Computed values

N replacing O at the 180° (21-30) DW in wurtzite-phase ZnO (IDB* with kinks 2.5 u.c. apart, migration step = shift of the existing kinks, q = -1, A_wall = 89 Å² per defect) was studied in r2SCAN+rVV10, where its minimum bond length at N in the minimum-energy configuration at the domain wall equals 1.89 Å, its N Bader charge at the energetically favoured wall site equals -1.52 e, its min. N bond length (preferred domain) equals 1.90 Å and its net Bader charge of N in the lower-energy domain equals -1.52 e.